Simulation summary

formula, symmetry, method, mean atomic volume [Å³/atom]
CdSnTe₂, P3m1, r2SCAN+rVV10, 37